r²SCAN+rVV10 run on Th2MgC2Cl2 (R-3m) finished: shear elastic modulus = 21 GPa, Young's modulus of elasticity = 54 GPa
HSEsol run on cesium tetraiodocadmate (I-42m) finished: total magnetic moment per atom = 0.00 μB per atom